DFT results

Task: estimate the HISS result for regular Hf-O bond near the a-HfO₂/a-InGa₃Zn₂O₈ interface (3.0 Å into the amorphous HfO2 from interface 1, total charge 0, reaction: Hf-O + H2O → Hf-OH + H-O) (remark: one path at one site in one model; an end point may not be fully relaxed; may include a change elsewhere in the stack; the products have a lower arrangement; not checked against measurements).
Answer: energy of the final state relative to the neutral site alone and H2O in the gas 0.39 eV

Q: What does r2SCAN meta-GGA give for a regular Si-O bond near the interface of SiO2 on Si(001) (0.7 Å into the amorphous SiO2 from interface 1, total charge 0, reaction: among the atoms of Si-O + H2O, a step that breaks O-H and forms Si-O and O-H) (remark: one path at one site in one model; not checked against measurements)?
A: The energy of the final state relative to the neutral site alone and H2O in the gas is 0.94 eV.

Task: estimate the HISS result for a regular Si-O bond near the interface of amorphous SiO2 on amorphous InGaZnO4 (model 2) (0.8 Å into the amorphous SiO2 from interface 2, total charge 0, reaction: Si-O + H2O → Si-OH + H-O) (remark: one path at one site in one model; an end point may not be fully relaxed; the path dips below its end; not checked against measurements).
Answer: energy of the final state relative to the neutral site alone and H2O in the gas 0.85 eV